With r2SCAN with HSE06 band edges, we obtain for oxygen in an interstitial position in InAl3P4 [P-43m, cubic] (atomically ordered alloy) (remark: a lower state may be missing; the host's gap may be too narrow) a transition level above valence band (0/-2) of 1.62 eV and a transition level below conduction band (0/-2) of 0.78 eV.
Calculations on the reaction O-SiH2(NEt2)* + OH → O-SiH2(OH)* + NEt2 (ligand's substitution by a radical; following O-H* + SiH2(NEt2)2 → O-SiH2(NEt2)* + HNEt2; the grafted Si is bonded to one O of the surface) on α-cristobalite SiO2(101) with 4.9 single silanols per nm² (1.63 nm² cell) with ωB97M-V//r2SCAN+rVV10 (remark: not checked against measurements) yield a reaction energy (from the separated reactants to the separated products) of -1.21 eV, a reaction energy (from the separated reactants to the separated products, at the best site found) of -1.50 eV, a reaction energy (from the separated reactants to the adsorbed products, before desorption) of -1.95 eV and a desorption energy of the gaseous product of 0.74 eV.
With PBEsol on HSE06 geometries, we obtain for substitutional nickel on the tin site in rutile tin dioxide [P4_2/mnm, tetragonal] (charge +1, spin 1/2, about C2v symmetry, nucleus: O with 1 Ni at 1.91 Å and 2 Sn at 2.09 to 2.11 Å, 2.66 Å from the atom with the most spin, mean of 4 alike) an isotropic ¹⁷O hyperfine coupling a of -1.41 MHz, an axial ¹⁷O hyperfine coupling b (A∥ = a + 2b) of -6.78 MHz, a quadrupole coupling eQVzz/h of ¹⁷O of 8.22 MHz and a net spin on the atom (in its Voronoi cell) of 0.041 electrons.
Calculations on Rh on C's site in C [Fd-3m] (charge 0, spin 1/2, about C3v symmetry, nucleus: C with 4 C at 1.52 to 1.55 Å, 2.26 Å from the atom with the most spin, mean of 3 alike) with r2SCAN on HSE06 geometries yield a net spin on the atom (in its Voronoi cell) of 0.029 electrons.
With r2SCAN + T-matrix, we obtain for substitutional gadolinium on the carbon site in 3C-silicon carbide [F-43m, cubic] (charge state +3, Gd relaxed off-center) (remark: not checked against measurements; the defect's scattering is probably a little low; a charged defect's resonance can depend on the cell's size) a lowest resonant phonon-scattering frequency (sharp or broad, from the scattering phase shifts) of 2.5 THz.
With r2SCAN+rVV10, we obtain for the reaction N2H4 → NH2* + NH2* (dissociative adsorption) on clean (111) surface of Pd (cell cross-section 1.05 nm² parallel to the surface) (remark: r2SCAN+rVV10's magnetism here may be an artefact) a Bader charge of the reacting Pd atom at the transition state of 0.19 e.
Calculations on a C atom (bonded to H and 2 C) of intact adsorbed 2,2,6,6-tetramethyl-3,5-heptanedione (enol) on hydroxyl-covered monoclinic HfO2(-111) with OH densities of 2.3 nm⁻² (terminal) and 2.3 nm⁻² (bridging) (at a coverage of 0.57/nm²) with HSE06 ΔSCF on r2SCAN+rVV10 geometries (remark: not checked against measurements; at best metastable, as a reacted form is lower) yield a core-level C 1s binding-energy shift (relative to C bonded to H and 2 C in gaseous Hthd) of 0.24 eV.
Calculations on a Cl atom (in Cl3Si; bonded to Si; one of 3 alike) of the adsorbed product of the step Ge-H* + SiCl4 → Ge-SiCl3* + HCl on Ge(100)-(2×1), with one H on each dimer atom (coverage 0.78 per nm²) with PBEsol ΔSCF on r2SCAN+rVV10 geometries (remark: its lab check passed, but had no case like this; the product may have lower forms) yield a core-level Cl 2p3/2 binding energy (from the vacuum level of the adsorbate-free surface, calibrated to one measured line) of 204.28 eV.